First-principles data

r²SCAN predicts that Au4Ni (space group I4/mmm) has a density of 17.44 g/cm³, a mean distance to the nearest neighbour of 2.741 Å, a lattice constant a of 2.938 Å, a lattice constant c of 18.68 Å and a mean distance from the Ni site to its 12 nearest neighbours of 2.733 Å.
PBEsol predicts that tetragonal Mo2IrCo (space group P4/mmm) has an elastic Debye temperature of 474.5 K.
PBEsol predicts that rhombohedral Sc5Hf3As8 (space group R-3m) has a theoretical band gap of 0.00 eV.
r²SCAN predicts that rhombohedral Cu3NbS3Se (space group R3m) has a theoretical smallest direct gap of 2.193 eV.
LDA predicts that AuCd-type MoPt (+0.5% uniaxial strain parallel to [100]) has a density of states within about 0.2 eV of the Fermi level of 0.761 states/eV per atom and a mean Fermi velocity of 3.676 10⁵ m/s.
r²SCAN gives cubic Ba2WGaO6 (space group Fm-3m) a density of 8.004 g/cm³, a mean distance to the nearest neighbour of 2.164 Å, a lattice constant a of 8.031 Å and a mean distance from the Ga site to its 6 nearest neighbours of 2.024 Å.
r²SCAN predicts that orthorhombic ordered In0.5Ga0.5P (space group Pmm2) (remark: doubtful: the cell is unstable against strain in DFT) has a bulk modulus of 76 GPa.
PBEsol+D3 gives monoclinic S2I (space group C2/m) a formation energy of -0.16 eV per atom.
PBEsol predicts that orthorhombic Y2TaCo2 (space group Immm) (biaxially strained by -1.5% in the (001) plane) has a volume of 18.3 Å³ per atom.
mBEEF gives orthorhombic ZrNiGe (space group Pnma) (+1% uniaxial strain parallel to [100]) a density of states within about 0.4 eV of the Fermi level of 0.434 states/eV per atom.
M06-HF predicts that stannite Cu2ZnSiTe4 (space group I-42m) (+2.4% biaxial strain in the (001) plane) has a theoretical smallest direct gap of 5.782 eV. Measurements on unstrained Cu2ZnSiTe4 (tetragonal, I-42m) find a band gap of 1.47 eV.
HSE06 predicts that trigonal Pb2Mg2SSe3 (space group P3m1) has a formation energy of -0.88 eV per atom.